* Zn3Mg2SSe4 (R3m): vdW-DF3-opt2 calculated widest DOS gap near the Fermi level E_F 1.422 eV, calculated electronic gap between occupied and empty levels 1.422 eV
* intermetallic ZrAuAl2, slab cut parallel to the (001) plane, with a thickness of about 13 Å, orientation given in the ordered crystal's own axes: r2SCAN E_vac − E_F 4.29 eV
* titanium diselenide (TiSe2) (P-3c1), 2D sheet, 1-layer: rev-vdW-DF2 mean distance to the closest neighbouring atom 2.509 Å, out-of-plane distance between the outermost atoms 3.119 Å, lattice constant a 7.021 Å
* intermetallic CaAu2GaAl (P4/nmm), (100)-oriented surface, film thickness 8.6 Å: HSE06 calculated E_gap 0.00 eV
* Mg4La2PtAg (Amm2), (110) surface, 7.8 Å film: r2SCAN+D3(BJ) near-Fermi-level density of states (DOS, window half-width ≈ 0.2 eV) 0.712 states/eV per atom
* strontium indium aluminum sulfide SrInAlS4 (P4/nbm): vdW-DF formation energy -1.51 eV per atom
* beta-Pt3Nb, manganese replacing platinum (site 3 of 4), 1/24 substitution: HSE06 near-Fermi-level density of states (DOS, window half-width ≈ 0.4 eV) 0.357 states/eV per atom, spin polarisation in the vicinity of the Fermi level -9.21 %, total spin moment m_s of the cell 4.129 μB, largest single-site spin moment (m_max) 4.245 μB
* Ti4CP2N (P-3m1), (11-20)-oriented surface, film thickness 6.3 Å: HSE06 calculated E_gap 0.00 eV